SCAN+rVV10 gives RbLiZrF6 (P312) a calculated smallest direct gap of 7.781 eV.